Computed values

- Ag5Au3 in P2/m: DFT-r2SCAN bulk modulus 120 GPa
- SrMnCl4 in P2/m, on the lattice of CaMnCl4: r2SCAN+rVV10 bulk modulus 30 GPa
- SrMgAuSi2 in I-4m2: DFT-PBEsol bulk modulus 76 GPa
- FePdNi in Amm2: SevenNet-l3i5 (machine-learned potential) bulk modulus 171 GPa
- Ti2Fe2Rh2ZnAl in P-4m2: DFT-PBEsol bulk modulus 209 GPa
- Ga6AlAsSb6 in R3m: PET-OMAD-S (machine-learned potential) bulk modulus 50 GPa
- ε-iron: DFT-PBEsol bulk modulus 325 GPa [experiment: Fe (Im-3m): bulk modulus = 170 GPa (293 K)]
- ZrTaSnS6 in Cm: rVV10 bulk modulus 37 GPa